First-principles data

Compound, Symmetry, Method, Distance to the next valence band [eV]
C7H4N2O2Se, P21, r2SCAN+rVV10, 0.00